Calculated properties

crystal & system & theory & remark & result \\
\hline
B/P co-doped amorphous silica (3 B and 2 P per 14 Si, Si28B6P4O75 supercell) & reaction P=O + H2 → P(H)-OH of one molecule with one P=O bond, at one 1.45 Å bond picked as typical, with the attacked P bonded to O at 1.45, O at 1.56, O at 1.56 and O at 1.58 Å, and the double bond's O to 1 P, at the transition state & r²SCAN+rVV10 & the glass is a bond-switching model & q_Bader(attacked P) 3.70 e; Bader charge of the double-bond O -1.40 e; Bader effective charge of the attacking H atom from the molecule -0.51 e; Bader charge of the transferred hydrogen 0.53 e \\
(-111)-oriented monoclinic ZrO2 after surface hydroxylation (4.5 × 10¹⁴ OH/cm² in bridging sites) & F atom (bonded to C, and to Zr of the surface) of intact adsorbed CHF3, areal coverage of 0.75 per square nanometer & PBEsol ΔSCF on r²SCAN+rVV10 geometries & its lab check passed, but had no case like this & F 1s core ionization energy (relative to the vacuum level of the surface with no adsorbate, calibrated using one experimental peak) 693.18 eV \\
fluorinated HfO2(-111) (monoclinic, rearranged, with F) + 4.6 adsorbed HF per nm² & cell area 1.31 nm² & r²SCAN+rVV10 & a rebuilt layer, which a real surface needn't reach; from a provisional projection & average ICOHP of the H-O bonds for added H coordinated to 1 O -8.87 eV; mean H-O bond order (ICOBI) for added H bonded to 1 O 0.70 \\
anatase cell of 24 TiO2 units in which indium replaces 2 of the titanium atoms and 1 oxygen atom is missing & energetically preferred among sampled configurations, mechanically free & r²SCAN+rVV10 & this method missed its lab check; the rutile cell can't hold a distortion that may lower it; these methods wrongly put other TiO2 phases below rutile & energy with the rutile phase taken as zero 11.5 meV per formula unit \\
Hf0.5Zr0.5O2/SiO2/Si(001) & O vacancy (charge +2; 0.9 Å into the amorphous Hf0.5Zr0.5O2 from the SiO2/Hf0.5Zr0.5O2 interface nearest the channel's lower face; nearest its centre are O at 2.1 Å, Zr at 2.2 Å and O at 2.3 Å) in a stack & PBEsol on HSE06 geometries & atoms' shifts narrowly missed their lab check; one small model of the interface; includes a wider rearrangement of the stack; atoms move off their sites & initial-state contribution to the defect-induced O 1s binding-energy shift of an atom 3.2 Å from the defect's center -0.23 eV; initial-state contribution to the defect-induced O 1s binding-energy shift of an atom 3.4 Å from the defect's center -0.32 eV; initial-state contribution to the defect-induced Si 2p binding-energy shift of an atom 3.5 Å from the defect's center -0.31 eV; initial-state contribution to the defect-induced O 1s binding-energy shift of an atom 3.5 Å from the defect's center 0.12 eV; initial-state contribution to the defect-induced Hf 4f binding-energy shift of an atom 3.6 Å from the defect's center 0.24 eV; initial-state contribution to the defect-induced Si 2p binding-energy shift of an atom 3.6 Å from the defect's center 0.16 eV \\
N_O-F complex near the a-SiO2/a-InGaZnO4 interface & d_int = 1.3 Å (in a-InGaZnO4, from interface #1) & HISS & one site in one model; a metastable level in HSE06; the glass itself may hold the carrier; includes a wider rearrangement of the stack; an unsure charge correction; its depth differs with its charge; the same calculation in HSE06 missed its lab check & +5/+4 trap level above the valence band edge of amorphous InGaZnO4 0.58 eV; +4/+3 trap level above the valence band edge of amorphous InGaZnO4 2.74 eV; +2/+1 trap level above the valence band edge of amorphous InGaZnO4 3.05 eV \\
thermal RuAl ALD (substrate: Al/Ru-terminated RuAl(110), first pulse: Ru(CO)5, second pulse: Al(CH3CH(CH2)CH3)3) & doses: 10 Pa for 2 s then 100 Pa for 10 s, with 5 s purges & a mean-field microkinetic model on rev-vdW-DF2 (worse than guessing on published processes) & this model missed its lab check; growth from the precursor alone may be false; the model has no sink for the precursor's carbon, so any that stays limits growth; unlimited, CVD-like growth from an endless supply of gas, off the film's composition, with solid C favoured & net number of Al atoms deposited per unit area per cycle at 200 °C 7.5 atoms/nm²; net number of Ru atoms deposited per unit area per cycle at 200 °C 3.8 atoms/nm²; net number of Al atoms deposited per unit area per cycle at 300 °C 18 atoms/nm²; net number of Ru atoms deposited per unit area per cycle at 300 °C 700 atoms/nm²; net number of Al atoms deposited per unit area per cycle at 400 °C 390 atoms/nm²; net number of Ru atoms deposited per unit area per cycle at 400 °C 35000 atoms/nm² \\
gas-phase abstraction Ir(EtCp)(CO)2 + Cl → Ir(cyclo[C(CH2CH2)CHCHCHCH])(CO)2 + HCl & - & ωB97X-D3(BJ) & - & first product's Hirshfeld charge on iridium 0.04 e; Cl-H distance (new bond, second product) 1.28 Å; BO_Mayer(Cl–H) of the new bond in product 2 0.99; partial atomic charge of chlorine in the second product (Hirshfeld method) -0.13 e \\